Simulation summary

compound  space group  case  experiment  theory  remark  result
Ba2GaNbO6  Fm-3m  Ti on Nb's site  -  hybrid DFT (HSE06)  further charges may be stable  transition level above valence band (+1/-1) 0.87 eV; transition level below conduction band (+1/-1) 3.94 eV
HZO (HfZrO₄)  Pc  W substituting for Hf, ordered alloy structure  -  PBE0  some electrons of W_Hf(-3) may be the host's own  metastable transition level above valence band (-2/-3) 5.39 eV
bcc thallium(1 0 0)  -  top layer a half-occupied layer of Tl, then Tl  Tl (phase not stated): mean surface energy = 0.56 J/m² (553 K)  DFT (r2SCAN)  -  surface energy 0.40 J/m²
cubic aluminum nitride  F4̄3m  native N interstitial  -  hybrid DFT (HSE06)  -  transition level above valence band (+2/+1) 0.52 eV; transition level below conduction band (+2/+1) 4.04 eV; transition level above valence band (+1/0) 2.31 eV; transition level below conduction band (+1/0) 2.25 eV; transition level above valence band (0/-1) 3.07 eV; transition level below conduction band (0/-1) 1.49 eV
vanadium pentoxide (V₂O₅)  Cc  H interstitial  -  hybrid DFT (HSE06)  further charges may be stable  transition level above valence band (+1/0) 2.32 eV; transition level below conduction band (+1/0) 0.66 eV
Ga₃InSb₄  P4̄3m  neutral Sb vacancy, Sb-rich regime  -  r²SCAN+rVV10  -  formation energy 2.69 eV
ScTbRb₂Te₄  P2/m  Te vacancy, 2n site at (0.28, 0.5, 0.31), growth conditions most favorable to the defect  -  r²SCAN+rVV10 with HSE06 band edges  further charges may be stable  formation energy with Fermi level at valence band top (charge +2) -1.03 eV; formation energy with Fermi level at valence band top (charge +1) -0.02 eV
C₁₅H₁₈N₂O₂S  P1̄  O vacancy, 2i, frac. coords. 0.37 0.4 0.71, atomic μ fixed by the host's decomposition phases  -  r²SCAN+rVV10 with HSE06 band edges  -  formation energy with Fermi level at valence band top (charge +1) -0.26 eV; formation energy with Fermi level at valence band top (charge 0) 0.09 eV
Ti₂Sr₅N₆  C2/c  Nb substituting for Ti  -  r²SCAN with HSE06 band edges  further charges may be stable  emission width at 300 K (hole capture at charge 0) 0.46 eV
L12 Ni₃Mn  Pm3̄m  neutral Ni vacancy, Ni-rich regime  -  DFT (r2SCAN)  -  unrelaxed formation energy 2.13 eV; change of net moment -0.2 μB
cinnabar (mercury sulfide)  P3₂21  Li substituting for Hg  -  r²SCAN+rVV10 with HSE06 band edges  further charges may be stable  unpaired electrons (charge +1) 0.00; unpaired electrons (charge 0) 1; unpaired electrons (charge -1) 0.00
4H-silicon carbide  P6₃mc  Mg substituting for Si neighboring a Si vacancy  -  hybrid DFT (HSE06)  Mg_Si–v_Si(-4) may not be converged; Mg_Si–v_Si can rearrange into a lower defect; v_Si can rearrange into a lower defect  binding energy (positive if they attract) (Mg_Si(-2) + v_Si(-2) → Mg_Si–v_Si(-4)) -1.61 eV